DFT results

Within PBEsol + Boltzmann transport, NiAs-type nickel bismuthide (space group P6<sub>3</sub>/mmc) (remark: the same calculation in r2SCAN missed its lab check) is found to have an a-axis phonon-limited resistivity at 295 K of 8.42 uOhm cm, a ρ<sub>ph</sub> along the c axis at 295 K of 12.1 uOhm cm and a phonon-limited electrical resistivity at 295 K, averaged over directions of 9.38 uOhm cm. alpha-tantalum hemicarbide was studied in RPBE + Boltzmann transport with electron-phonon scattering (remark: the same calculation in r2SCAN missed its lab check), where its a-axis phonon-limited resistivity at 295 K equals 16.4 uOhm cm, its ρ<sub>ph</sub> along the c axis at 295 K equals 13.0 uOhm cm, its phonon-limited resistivity 3/Tr(σ) at 295 K equals 15.1 uOhm cm and its carrier mean free path of the electrons at 295 K, as the ρλ product over the electron-phonon resistivity equals 15.3 nm. Sc3NiC4 (space group Immm) (axes a < b < c) was studied in r2SCAN + Boltzmann transport with electron-phonon scattering (remark: this method missed its lab check), where its a-axis phonon-limited resistivity at 295 K equals 21.3 uOhm cm, its phonon-limited electrical resistivity along b at 295 K equals 33.6 uOhm cm, its ρ<sub>ph</sub> along the c axis at 295 K equals 90.4 uOhm cm, its phonon-limited resistivity 3/Tr(σ) at 295 K equals 34.2 uOhm cm and its carrier mean free path of the electrons at 295 K, as the ρλ product over the electron-phonon resistivity equals 7.80 nm. B33 nitinol (a < c < b) was studied in r2SCAN + Boltzmann transport with electron-phonon scattering (remark: this method missed its lab check), where its a-axis phonon-limited resistivity at 295 K equals 20.7 uOhm cm, its phonon-limited electrical resistivity along b at 295 K equals 35.8 uOhm cm, its ρ<sub>ph</sub> along the c axis at 295 K equals 25.9 uOhm cm, its phonon-limited resistivity 3/Tr(σ) at 295 K equals 26.1 uOhm cm and its carrier mean free path of the electrons at 295 K, as the ρλ product over the electron-phonon resistivity equals 7.85 nm. Within r2SCAN + Boltzmann transport, fluorite-type cobalt disilicide (remark: this method missed its lab check) is found to have a ρ<sub>ph</sub>(295 K) of 8.76 uOhm cm, a ρ<sub>ph</sub>(373 K) of 11.7 uOhm cm and a ρ<sub>ph</sub>(673 K) of 22.6 uOhm cm. AuCu3-type In<sub>3</sub>Sc was studied in r2SCAN + Boltzmann transport with electron-phonon scattering (remark: this method missed its lab check), where its ρ<sub>ph</sub>(295 K) equals 15.0 uOhm cm and its carrier mean free path of the electrons at 295 K, as the ρλ product over the electron-phonon resistivity equals 7.39 nm. Within r2SCAN + Boltzmann transport with electron-phonon scattering, CsCl-type AgY (remark: this method missed its lab check) is found to have a ρ<sub>ph</sub>(295 K) of 17.5 uOhm cm and a carrier mean free path of the electrons at 295 K, as the ρλ product over the electron-phonon resistivity of 7.17 nm. Within PBEsol + Boltzmann transport with electron-phonon scattering, Hf<sub>2</sub>Hg (space group I4/mmm) (remark: the same calculation in r2SCAN missed its lab check; the lattice has imaginary phonons at 295 K in one or more functionals) is found to have an a-axis phonon-limited resistivity at 295 K of 56.8 uOhm cm, a ρ<sub>ph</sub> along the c axis at 295 K of 68.4 uOhm cm, a phonon-limited resistivity 3/Tr(σ) at 295 K of 60.2 uOhm cm and a carrier mean free path of the electrons at 295 K, as the ρλ product over the electron-phonon resistivity of 2.07 nm. Within r2SCAN + Boltzmann transport, In<sub>3</sub>Pd<sub>2</sub> (space group P-3m1) (remark: this method missed its lab check) is found to have an a-axis phonon-limited resistivity at 295 K of 7.68 uOhm cm, a ρ<sub>ph</sub> along the c axis at 295 K of 11.8 uOhm cm and a phonon-limited electrical resistivity at 295 K, averaged over directions of 8.68 uOhm cm. Within RPBE + Boltzmann transport, B<sub>2</sub>Co<sub>2</sub>Y (space group I4/mmm) (remark: the same calculation in r2SCAN missed its lab check) is found to have an a-axis phonon-limited resistivity at 295 K of 15.4 uOhm cm, a ρ<sub>ph</sub> along the c axis at 295 K of 9.50 uOhm cm and a phonon-limited electrical resistivity at 295 K, averaged over directions of 12.8 uOhm cm. CaCu5-type Cu<sub>5</sub>La was studied in r2SCAN with spin–orbit coupling + Boltzmann transport (remark: the same calculation in r2SCAN missed its lab check; the phonons aren't converged), where its a-axis phonon-limited resistivity at 295 K equals 34.4 uOhm cm, its ρ<sub>ph</sub> along the c axis at 295 K equals 15.4 uOhm cm and its phonon-limited electrical resistivity at 295 K, averaged over directions equals 24.4 uOhm cm. Within r2SCAN + Boltzmann transport, CrB-type AlHf (remark: this method missed its lab check) is found to have an a-axis phonon-limited resistivity at 295 K of 14.7 uOhm cm, a phonon-limited electrical resistivity along b at 295 K of 40.9 uOhm cm, a ρ<sub>ph</sub> along the c axis at 295 K of 34.9 uOhm cm and a phonon-limited electrical resistivity at 295 K, averaged over directions of 24.8 uOhm cm.